Relaxed structures from a DFT study of interstitial Pt in In3AlAs4 (P-43m)

They can include metastable forms and reference structures, such as a clean host or a free molecule. Learned potentials proposed many of the starting structures, and made any amorphous part.

A periodic cell (Al6As24In18Pt, charge +4), relaxed in HSE06 with forces of up to 0.11 eV/Å left:
49
Lattice="-5.9727 -5.9727 5.9727 -5.9727 5.9727 5.9727 -5.9727 0 -11.9455" pbc="T T T"
As -7.426 -1.356 -10.414
In -9.041 0.032 -8.822
As -7.394 1.412 -7.369
As -10.521 -1.533 -7.319
Al -5.994 -0.038 -5.972
In -8.905 -3.033 -5.916
Al -11.931 -0.071 -5.932
In -8.898 2.971 -5.925
As -10.447 1.366 -4.578
As -10.506 -4.557 -4.496
As -13.341 -1.454 -4.486
As -7.38 -1.433 -4.497
As -4.596 1.431 -4.547
In -2.892 0.009 -3.259
In -11.942 -3.026 -2.947
In -14.85 -0.026 -2.938
In -8.956 -0.043 -2.941
In -11.775 2.815 -2.912
In -5.989 2.975 -2.949
As -10.515 4.576 -1.455
As -16.393 -1.48 -1.432
As -10.519 -1.459 -1.415
As -13.353 1.423 -1.394
As -7.412 1.419 -1.425
As -4.584 -1.349 -1.282
Pt -2.444 -0.586 -0.56
In -8.98 -3.008 -0.008
Al -17.727 -0.071 -0.016
Al -11.924 -0.027 0.021
In -8.974 2.982 -0.037
Al -6.066 0.102 0.134
As -7.437 -1.476 1.439
As -10.449 1.401 1.417
As -7.313 4.485 1.351
As -13.341 -1.439 1.457
As -4.56 1.45 1.524
In -5.872 -2.938 2.884
In -11.925 2.896 2.911
In -14.868 -0.014 3.002
In -8.955 -0.038 2.994
In -5.966 3.018 3.049
As -10.496 -1.451 4.526
As -7.311 1.334 4.508
As -13.348 1.455 4.57
As -7.415 -4.467 4.696
Al -11.909 -0.018 5.908
In -8.838 2.686 6.03
In -9.038 -2.914 6.101
As -10.519 1.335 7.45

A periodic cell (Al6As24In18Pt, charge -2), relaxed in HSE06:
49
Lattice="-5.9727 -5.9727 5.9727 -5.9727 5.9727 5.9727 -5.9727 0 -11.9455" pbc="T T T"
In -8.913 -0.036 -8.941
As -7.347 1.513 -7.507
As -10.505 -1.441 -7.379
Al -5.855 0.134 -6.118
In -8.911 2.959 -5.955
In -9.005 -2.965 -5.786
As -10.698 -4.744 -4.75
As -7.247 -1.256 -4.706
As -13.31 -1.448 -4.528
As -10.484 1.399 -4.536
In -3.057 -0.023 -3.089
In -11.728 -2.968 -3.041
Pt -8.952 -2.991 -2.985
In -6.153 -2.968 -2.969
In -8.943 -0.139 -3.004
In -11.91 2.98 -2.987
In -5.977 2.98 -3.013
In -14.833 -0.024 -2.913
As -4.58 -1.445 -1.473
As -7.404 1.398 -1.466
As -10.44 4.592 -1.516
As -13.412 1.539 -1.366
As -10.639 -1.248 -1.296
In -8.885 -2.954 -0.197
In -8.977 2.963 -0.054
Al -5.944 0.008 -0.017
Al -12.034 0.138 0.119
As -10.451 -4.436 1.338
As -7.379 -1.44 1.389
As -4.482 1.388 1.416
As -13.42 -1.387 1.484
As -10.535 1.515 1.505
As -7.407 4.443 1.457
In -8.974 -0.033 2.944
In -5.955 -2.995 2.977
In -14.917 0.215 2.962
In -5.957 2.89 2.966
As -7.433 -4.619 4.431
As -10.43 -1.53 4.546
As -7.43 1.394 4.526
As -4.51 4.439 4.483
As -13.173 1.241 4.71
Al -6.098 5.784 5.808
In -9.039 2.923 5.936
In -8.853 -3.049 5.978
Al -5.974 0.009 5.963
Al -11.798 -0.176 6.103
As -7.464 4.436 7.372
As -10.457 1.354 7.486

A periodic cell (Al6As24In18Pt, charge -1, net moment 1 μB), relaxed in HSE06:
49
Lattice="-5.9727 -5.9727 5.9727 -5.9727 5.9727 5.9727 -5.9727 0 -11.9455" pbc="T T T"
In -8.926 -0.026 -8.954
As -7.363 1.474 -7.471
As -10.506 -1.436 -7.396
Al -5.887 0.081 -6.079
In -8.925 2.965 -5.968
In -8.992 -2.982 -5.875
As -10.637 -4.675 -4.687
As -7.304 -1.337 -4.646
As -13.335 -1.442 -4.543
As -10.492 1.411 -4.547
In -3.023 -0.016 -3.056
In -11.814 -2.976 -3.03
Pt -8.953 -2.978 -2.978
In -6.063 -2.978 -2.975
In -8.943 -0.07 -3.003
In -11.917 2.978 -2.993
In -14.865 -0.017 -2.949
As -4.554 -1.437 -1.458
As -7.393 1.41 -1.456
As -10.462 4.567 -1.49
As -10.585 -1.323 -1.353
As -13.389 1.489 -1.398
In -8.9 -2.974 -0.118
Al -5.948 0.001 -0.013
In -8.965 2.965 -0.041
Al -12.008 0.084 0.081
As -10.474 -4.486 1.368
As -7.379 -1.439 1.402
As -4.499 1.399 1.419
As -7.404 4.471 1.444
As -13.401 -1.411 1.462
As -10.521 1.473 1.466
In -11.941 -2.994 2.967
In -5.954 -2.994 2.976
In -8.961 -0.024 2.953
In -14.918 0.136 2.966
In -5.957 2.919 2.968
As -7.416 -4.591 4.465
As -10.45 -1.501 4.538
As -7.415 1.403 4.524
As -4.514 4.47 4.495
As -13.229 1.306 4.647
Al -6.062 5.829 5.848
In -9.004 2.94 5.94
In -8.887 -3.034 5.975
Al -5.971 0.003 5.96
Al -11.834 -0.135 6.064
As -10.473 1.382 7.449
As -7.44 4.466 7.381

A periodic cell (Al6As24In18Pt, charge +3, net moment 1 μB), relaxed in HSE06:
49
Lattice="-5.9727 -5.9727 5.9727 -5.9727 5.9727 5.9727 -5.9727 0 -11.9455" pbc="T T T"
As -7.381 1.372 -7.421
In -8.872 -2.909 -6.074
In -9.121 2.735 -6.093
Al -5.978 0.006 -5.899
As -10.495 -4.458 -4.669
As -4.527 1.474 -4.56
As -7.393 -1.433 -4.525
As -10.581 1.366 -4.504
In -8.932 -0.007 -3.003
In -3.001 0.02 -2.991
In -11.924 3.056 -3.039
In -12.003 -2.937 -2.895
In -5.952 2.928 -2.921
As -4.541 -1.407 -1.454
As -13.324 1.481 -1.506
As -10.449 -1.445 -1.441
As -7.431 1.431 -1.42
As -10.566 4.527 -1.35
Al -11.8 0.138 -0.125
In -8.906 -2.971 0.016
Al -5.965 0.006 -0.017
Al -0.116 0 -0.003
In -8.892 3.033 0.03
Pt -15.334 -0.61 0.621
As -13.214 -1.326 1.329
As -7.366 -1.422 1.425
As -1.464 -1.427 1.418
As -4.532 1.45 1.405
As -10.453 1.467 1.424
As -7.358 4.599 1.47
In -3.02 -0.002 2.942
In -6.069 2.865 2.95
In -5.943 -2.989 2.956
In -8.929 -0.007 2.954
In -11.898 3.002 2.956
In -15.041 0.112 3.25
As -7.4 -4.507 4.499
As -10.51 -1.402 4.506
As -4.537 -1.422 4.501
As -7.43 1.4 4.584
As -13.291 1.462 4.56
In -8.982 -2.993 5.926
In -8.975 3.015 5.936
Al -11.89 -0.002 5.988
Al -5.965 -0.048 5.95
As -7.38 -1.497 7.348
As -10.48 1.453 7.379
In -8.855 0.057 8.852
As -10.502 -1.3 10.436

A periodic cell (Al6As24In18Pt, charge +2, net moment 2 μB), relaxed in HSE06:
49
Lattice="-5.9727 -5.9727 5.9727 -5.9727 5.9727 5.9727 -5.9727 0 -11.9455" pbc="T T T"
As -7.371 -1.399 -10.374
In -9.002 0.019 -8.854
As -10.511 -1.505 -7.354
As -7.388 1.422 -7.369
As -10.459 4.512 -7.374
Al -5.978 -0.034 -5.969
In -8.918 -3.017 -5.933
Al -11.922 -0.062 -5.938
In -8.908 2.978 -5.933
As -10.45 1.369 -4.56
As -10.492 -4.55 -4.504
As -13.349 -1.443 -4.49
As -7.375 -1.446 -4.509
As -4.571 1.437 -4.55
In -2.925 0.014 -3.178
In -11.933 -3.016 -2.958
In -5.973 2.974 -2.952
In -14.877 -0.032 -2.929
In -8.939 -0.043 -2.948
In -11.83 2.84 -2.941
As -10.51 -1.456 -1.415
As -13.352 1.409 -1.389
As -7.404 1.422 -1.423
As -10.513 4.54 -1.441
As -4.617 -1.41 -1.346
Pt -2.419 -0.612 -0.578
In -8.957 -3.001 -0.005
Al -17.811 -0.037 0.013
Al -11.921 -0.032 0.028
In -8.96 2.98 -0.021
Al -6.025 0.059 0.088
As -7.422 -1.456 1.443
As -10.453 1.396 1.427
As -7.344 4.497 1.386
As -13.348 -1.442 1.465
As -4.544 1.438 1.498
In -5.899 -2.96 2.906
In -11.925 2.901 2.931
In -14.901 -0.017 3.003
In -8.947 -0.036 3.011
In -5.961 3.008 3.042
As -10.499 -1.45 4.545
As -7.329 1.351 4.531
As -7.372 -4.445 4.632
As -13.358 1.432 4.56
Al -11.926 -0.022 5.935
In -8.867 2.755 6.037
In -8.996 -2.939 6.065
As -10.51 1.347 7.444

A periodic cell (Al6As24In18Pt, charge +2), relaxed in DD-RSH-CAM:
49
Lattice="-5.9727 -5.9727 5.9727 -5.9727 5.9727 5.9727 -5.9727 0 -11.9455" pbc="T T T"
As -7.355 -1.283 -10.511
In -9.012 -0.001 -8.892
As -10.498 -1.532 -7.362
As -7.396 1.408 -7.391
Al -5.969 -0.014 -5.986
In -8.866 -3 -5.947
Al -11.893 -0.087 -5.944
In -8.892 2.977 -5.943
As -10.457 1.383 -4.582
As -4.573 1.446 -4.558
As -10.387 -4.493 -4.459
As -13.338 -1.458 -4.506
As -7.357 -1.41 -4.515
In -2.84 0.102 -3.218
In -11.926 -3.017 -2.954
In -8.954 -0.025 -2.96
In -11.879 2.894 -3.018
In -14.859 -0.049 -2.925
In -5.969 2.971 -2.942
As -10.538 4.565 -1.478
As -16.423 -1.434 -1.371
As -10.507 -1.443 -1.419
As -4.83 -1.412 -1.351
As -13.32 1.42 -1.415
As -7.433 1.437 -1.41
Pt -2.738 -0.741 -0.694
In -8.959 -2.99 -0.016
Al -11.901 -0.02 0.02
In -8.999 3.015 -0.033
Al -17.699 0.045 0.086
Al -6.096 0.101 0.151
As -10.438 1.391 1.425
As -7.331 4.497 1.374
As -7.425 -1.492 1.482
As -13.322 -1.441 1.456
As -4.573 1.461 1.522
In -11.969 2.864 2.902
In -5.94 -3.038 2.97
In -14.859 -0.021 3.014
In -8.946 -0.043 3.032
In -5.971 3.044 3.079
As -7.299 1.327 4.54
As -10.477 -1.477 4.561
As -13.336 1.415 4.594
As -7.359 -4.594 4.723
Al -11.887 -0.043 5.943
In -8.969 -2.99 6.064
In -8.765 2.714 6.133
As -10.506 1.336 7.458

A periodic cell (Al6As24In18Pt, charge +1, net moment 1 μB), relaxed in DD-RSH-CAM:
49
Lattice="-5.9727 -5.9727 5.9727 -5.9727 5.9727 5.9727 -5.9727 0 -11.9455" pbc="T T T"
As -7.398 1.397 -7.422
In -8.856 -2.809 -6.07
In -8.974 2.934 -6.003
Al -11.949 0 -5.941
Al -5.961 0.058 -5.944
As -10.65 -4.558 -4.57
As -13.34 -1.472 -4.539
As -7.337 -1.39 -4.519
As -10.506 1.415 -4.526
As -4.543 1.474 -4.523
In -14.912 -0.044 -3.003
In -8.923 0.017 -2.988
In -3.019 -0.024 -3.002
In -11.883 3.055 -3.027
In -11.93 -2.94 -2.894
As -13.301 1.386 -1.495
As -4.55 -1.451 -1.433
As -10.431 -1.424 -1.415
As -7.386 1.427 -1.408
As -10.529 4.524 -1.353
In -8.918 -2.984 0.044
Al -11.867 -0.005 0.008
Al -5.953 -0.019 0.005
In -8.926 2.957 0.043
Pt -14.453 0.655 0.72
As -13.288 -1.535 1.36
As -4.544 1.424 1.422
As -7.395 4.539 1.447
As -7.36 -1.436 1.456
As -10.476 1.404 1.459
In -5.966 -3.025 2.999
In -8.908 -0.012 3.006
In -2.991 -0.006 2.956
In -11.934 2.947 2.978
In -5.969 2.97 2.988
In -11.867 -2.973 3.112
In -14.793 -0.129 3.21
As -7.427 -4.573 4.513
As -4.573 -1.407 4.527
As -4.535 4.521 4.533
As -10.456 -1.394 4.607
As -13.298 1.436 4.631
As -7.378 1.422 4.563
Al -6.027 5.922 5.916
In -8.93 -3.024 5.986
Al -11.903 -0.008 6.044
In -8.971 2.957 5.955
As -10.479 1.422 7.437
As -7.427 4.519 7.388

A periodic cell (Al6As24In18Pt), relaxed in DD-RSH-CAM with forces of up to 0.10 eV/Å left:
49
Lattice="-5.9727 -5.9727 5.9727 -5.9727 5.9727 5.9727 -5.9727 0 -11.9455" pbc="T T T"
As -7.396 1.423 -7.431
In -8.98 -2.864 -6.027
Al -5.983 0.043 -5.954
In -8.966 2.941 -5.982
As -10.584 -4.548 -4.524
As -7.404 -1.389 -4.544
As -10.539 1.433 -4.531
As -4.554 1.457 -4.522
In -11.926 -2.941 -2.953
In -8.958 0.027 -2.985
In -3.018 -0.022 -2.997
In -11.912 3.116 -3.048
As -13.285 1.445 -1.572
As -4.582 -1.454 -1.456
As -16.461 -1.42 -1.427
As -10.474 -1.423 -1.417
As -7.396 1.42 -1.407
As -10.526 4.531 -1.357
In -8.949 -2.989 0.025
Al -11.9 -0.001 -0.006
Al -5.969 -0.02 0.002
In -8.934 2.965 0.034
Pt -14.222 0.652 0.631
As -13.319 -1.567 1.437
As -7.394 -1.43 1.442
As -1.462 -1.403 1.368
As -10.485 1.408 1.444
As -4.558 1.433 1.419
As -7.397 4.549 1.437
In -11.988 2.944 2.939
In -5.982 -3.003 2.981
In -8.922 0.009 3.003
In -2.984 0.014 2.955
In -5.957 3.005 2.994
In -11.88 -2.982 3.104
In -14.926 -0.05 3.11
As -7.418 -4.561 4.51
As -4.581 -1.389 4.502
As -10.469 -1.391 4.595
As -13.357 1.43 4.588
As -7.386 1.448 4.552
Al -5.975 -5.956 5.947
In -8.988 2.982 5.947
In -8.938 -3.017 5.975
Al -11.934 0.011 6.007
Al -5.989 0.009 5.986
As -7.391 -1.453 7.388
As -10.507 1.432 7.412
In -8.937 -0.005 8.934

A periodic cell (Al6As24In18Pt, charge +4), relaxed in DD-RSH-CAM:
49
Lattice="-5.9727 -5.9727 5.9727 -5.9727 5.9727 5.9727 -5.9727 0 -11.9455" pbc="T T T"
As -7.418 -1.36 -10.415
In -9.039 0.025 -8.825
As -7.394 1.408 -7.367
As -10.525 -1.534 -7.315
Al -5.995 -0.038 -5.972
In -8.903 -3.033 -5.914
Al -11.933 -0.071 -5.934
In -8.898 2.972 -5.925
As -10.452 1.363 -4.583
As -4.602 1.427 -4.55
As -10.507 -4.56 -4.497
As -13.339 -1.451 -4.49
As -7.376 -1.429 -4.498
In -2.892 0.014 -3.251
In -11.943 -3.029 -2.948
In -14.85 -0.024 -2.938
In -8.957 -0.043 -2.941
In -11.779 2.821 -2.919
In -5.989 2.974 -2.948
As -10.519 4.582 -1.455
As -16.398 -1.475 -1.429
As -10.524 -1.456 -1.412
As -13.35 1.423 -1.392
As -7.41 1.415 -1.421
As -4.581 -1.35 -1.282
Pt -2.438 -0.59 -0.561
In -8.982 -3.01 -0.006
Al -17.73 -0.07 -0.013
Al -11.925 -0.025 0.021
In -8.975 2.985 -0.038
Al -6.063 0.097 0.129
As -7.313 4.49 1.35
As -7.434 -1.474 1.434
As -10.452 1.4 1.414
As -13.337 -1.435 1.455
As -4.563 1.443 1.52
In -5.878 -2.943 2.887
In -11.917 2.904 2.917
In -14.866 -0.011 3.004
In -8.954 -0.037 2.993
In -5.966 3.018 3.047
As -10.498 -1.448 4.528
As -7.311 1.335 4.512
As -13.343 1.456 4.574
As -7.407 -4.471 4.694
Al -11.909 -0.019 5.908
In -8.842 2.691 6.035
In -9.035 -2.921 6.097
As -10.525 1.33 7.45

A periodic cell (Al6As24In18Pt, charge -2), relaxed in DD-RSH-CAM with forces of up to 0.15 eV/Å left:
49
Lattice="-5.9727 -5.9727 5.9727 -5.9727 5.9727 5.9727 -5.9727 0 -11.9455" pbc="T T T"
In -8.91 -0.04 -8.939
As -7.343 1.515 -7.512
As -10.511 -1.438 -7.377
Al -5.845 0.142 -6.129
In -8.908 2.956 -5.953
In -9.008 -2.958 -5.781
As -10.708 -4.751 -4.758
As -7.235 -1.241 -4.72
As -13.309 -1.442 -4.53
As -10.485 1.397 -4.537
In -3.059 -0.024 -3.095
In -11.723 -2.96 -3.042
Pt -8.952 -2.992 -2.985
In -6.159 -2.959 -2.969
In -8.943 -0.146 -3.006
In -11.91 2.979 -2.987
In -5.978 2.977 -3.012
In -14.83 -0.024 -2.908
As -4.582 -1.44 -1.47
As -7.403 1.395 -1.464
As -10.438 4.593 -1.519
As -13.414 1.542 -1.36
As -10.65 -1.232 -1.284
In -8.883 -2.946 -0.201
In -8.98 2.959 -0.055
Al -5.943 0.011 -0.014
Al -12.043 0.145 0.129
As -10.449 -4.432 1.332
As -7.374 -1.438 1.39
As -4.48 1.383 1.417
As -13.421 -1.386 1.487
As -10.54 1.517 1.508
As -7.407 4.438 1.455
In -8.978 -0.036 2.942
In -5.953 -2.999 2.978
In -14.916 0.219 2.961
In -5.957 2.885 2.967
As -7.434 -4.625 4.431
As -7.433 1.39 4.526
As -4.51 4.434 4.485
As -10.429 -1.535 4.551
As -13.163 1.236 4.718
Al -6.103 5.774 5.801
In -9.044 2.921 5.933
In -8.849 -3.053 5.983
Al -5.975 0.013 5.962
Al -11.793 -0.186 6.109
As -7.464 4.432 7.367
As -10.457 1.348 7.485

A periodic cell (Al6As24In18Pt, charge -1, net moment 1 μB), relaxed in DD-RSH-CAM:
49
Lattice="-5.9727 -5.9727 5.9727 -5.9727 5.9727 5.9727 -5.9727 0 -11.9455" pbc="T T T"
In -8.925 -0.027 -8.954
As -7.361 1.472 -7.469
As -10.51 -1.432 -7.394
Al -5.888 0.082 -6.079
In -8.925 2.964 -5.967
In -8.992 -2.981 -5.876
As -10.639 -4.678 -4.687
As -7.303 -1.335 -4.649
As -10.496 1.408 -4.55
As -13.332 -1.438 -4.545
In -3.024 -0.015 -3.058
In -11.815 -2.976 -3.03
Pt -8.953 -2.979 -2.979
In -6.062 -2.977 -2.975
In -8.943 -0.069 -3.003
In -11.916 2.979 -2.993
In -14.865 -0.017 -2.948
As -4.557 -1.433 -1.456
As -7.39 1.407 -1.453
As -10.464 4.57 -1.487
As -10.586 -1.321 -1.351
As -13.386 1.488 -1.395
In -8.9 -2.974 -0.117
Al -5.947 0.002 -0.012
In -8.965 2.965 -0.041
Al -12.008 0.084 0.081
As -10.478 -4.486 1.365
As -7.376 -1.436 1.4
As -4.501 1.397 1.416
As -7.402 4.473 1.442
As -13.399 -1.409 1.459
As -10.523 1.472 1.464
In -11.941 -2.993 2.967
In -5.954 -2.994 2.976
In -8.961 -0.025 2.953
In -14.918 0.135 2.966
In -5.957 2.919 2.968
As -7.413 -4.595 4.467
As -10.451 -1.5 4.541
As -7.414 1.401 4.527
As -4.516 4.472 4.497
As -13.228 1.303 4.649
Al -6.062 5.828 5.848
In -9.006 2.94 5.939
In -8.885 -3.035 5.975
Al -5.972 0.004 5.959
Al -11.834 -0.137 6.064
As -10.476 1.378 7.447
As -7.438 4.467 7.378

A periodic cell (Al6As24In18Pt, charge +3, net moment 1 μB), relaxed in DD-RSH-CAM:
49
Lattice="-5.9727 -5.9727 5.9727 -5.9727 5.9727 5.9727 -5.9727 0 -11.9455" pbc="T T T"
As -7.374 1.368 -7.419
In -8.875 -2.914 -6.071
In -9.117 2.741 -6.096
Al -5.977 0.004 -5.899
As -10.501 -4.461 -4.667
As -4.531 1.473 -4.564
As -7.391 -1.431 -4.527
As -10.581 1.366 -4.508
In -8.933 -0.007 -3.002
In -3.003 0.022 -2.992
In -11.923 3.055 -3.038
In -11.999 -2.94 -2.898
In -5.959 2.932 -2.927
As -4.545 -1.404 -1.452
As -13.321 1.476 -1.502
As -10.453 -1.444 -1.437
As -7.428 1.429 -1.417
As -10.565 4.53 -1.349
Al -11.805 0.132 -0.12
In -8.905 -2.972 0.015
Al -5.964 0.008 -0.017
Al -0.117 0.003 -0.005
In -8.89 3.035 0.031
Pt -15.339 -0.611 0.62
As -13.219 -1.328 1.329
As -7.362 -1.418 1.422
As -1.461 -1.422 1.415
As -4.535 1.449 1.403
As -10.455 1.463 1.419
As -7.353 4.604 1.47
In -3.018 0 2.942
In -5.942 -2.99 2.956
In -8.928 -0.007 2.954
In -6.065 2.868 2.955
In -11.898 3 2.955
In -15.038 0.114 3.243
As -7.401 -4.508 4.5
As -10.515 -1.399 4.506
As -4.539 -1.418 4.504
As -7.426 1.397 4.589
As -13.284 1.458 4.563
In -8.985 -2.992 5.925
In -8.974 3.016 5.935
Al -11.887 -0.002 5.989
Al -5.963 -0.048 5.952
As -7.377 -1.496 7.344
As -10.48 1.45 7.377
In -8.856 0.052 8.854
As -10.508 -1.3 10.437

A periodic cell (Al6As24In18Pt, charge +2, net moment 2 μB), relaxed in DD-RSH-CAM:
49
Lattice="-5.9727 -5.9727 5.9727 -5.9727 5.9727 5.9727 -5.9727 0 -11.9455" pbc="T T T"
As -7.367 -1.404 -10.376
In -9.001 0.015 -8.856
As -10.514 -1.503 -7.35
As -7.386 1.419 -7.368
As -10.463 4.515 -7.371
Al -5.98 -0.034 -5.97
In -8.917 -3.016 -5.932
Al -11.924 -0.062 -5.939
In -8.908 2.978 -5.933
As -10.452 1.366 -4.565
As -4.577 1.435 -4.554
As -10.494 -4.552 -4.507
As -13.347 -1.441 -4.493
As -7.372 -1.443 -4.51
In -2.927 0.017 -3.174
In -11.934 -3.017 -2.958
In -5.974 2.973 -2.952
In -14.878 -0.031 -2.929
In -8.94 -0.043 -2.948
In -11.831 2.841 -2.943
As -10.514 -1.453 -1.413
As -13.349 1.407 -1.385
As -7.401 1.418 -1.419
As -10.517 4.544 -1.439
As -4.611 -1.41 -1.345
Pt -2.417 -0.61 -0.574
In -8.958 -3.001 -0.005
Al -17.813 -0.036 0.015
Al -11.921 -0.031 0.028
In -8.961 2.982 -0.021
Al -6.021 0.056 0.084
As -7.419 -1.453 1.438
As -10.455 1.394 1.424
As -7.343 4.5 1.385
As -13.345 -1.439 1.463
As -4.546 1.434 1.494
In -5.901 -2.961 2.907
In -11.92 2.904 2.935
In -14.9 -0.016 3.004
In -8.946 -0.036 3.011
In -5.961 3.008 3.041
As -10.501 -1.448 4.548
As -7.328 1.351 4.535
As -7.368 -4.449 4.627
As -13.354 1.431 4.563
Al -11.927 -0.023 5.935
In -8.871 2.758 6.04
In -8.994 -2.942 6.062
As -10.516 1.342 7.443
